crystal & symmetry & system & functional & theoretical minimum vertical band gap [eV] \\
\hline
tetragonal TiHf2SiO8 & I-4m2, No. 119 & P = 9 GPa & r²SCAN & 4.381 \\